{"compound": "ScHfSn", "space_group": "P4/nmm, #129", "method": "LDA", "DOS within ~0.2 eV of EF [states/eV per atom]": 0.700}